With rev-vdW-DF2//r2SCAN+rVV10, we obtain for the reaction O-SiH2Me* + H2O → O-SiHMe(OH)* + H2 (co-reactant's ligand exchange; following O-H* + SiH3Me → O-SiH2Me* + H2; the grafted Si is bonded to one O of the surface) on (101)-oriented alpha-cristobalite SiO₂ with a silanol number of 4.9 OH/nm2 (all single silanols) (simulation cell of area 1.63 nm²) (remark: not checked against measurements) an adsorption energy before reaction (negative if bound) of -0.65 eV, a reaction energy (from the separated reactants to the separated products) of -1.35 eV, a reaction energy (from the separated reactants to the adsorbed products, before desorption) of -1.42 eV and a desorption energy of the gaseous product of 0.06 eV.